Task: estimate the PBE result for the B2 CoHf (110) surface (space group Pm-3m) (film 13.2 angstroms in thickness) (remark: not the ground state; doubtful).
Answer: work function 4.03 eV